Computed values

We ran SG4 on Ti3Fe2Pd (P4/mmm) (+1% (001) biaxial strain) and found that its atomic volume is 13.5 Å3/atom.
We ran LAK on W2TiMoTe8 (P3m1) (+1.6% uniaxial strain along [1-100]) and found that its density of states N(E) averaged over approximately E_F ± 0.4 eV is 0.212 states/eV per atom.
We ran BLYP on Mn2IrCo3Ga2 (P-4m2) and found that its density of states N(E) averaged over approximately E_F ± 0.2 eV is 0.561 states/eV per atom, its DOS spin polarization near E_F is 72.76 % and its largest atomic spin magnetic moment is 2.904 μB.
When Au2Sb3 (P6_3/mmc) (using the Au2Bi3 cell parameters) is calculated with mBEEF, the density of states N(E) averaged over approximately E_F ± 0.2 eV is 0.508 states/eV per atom.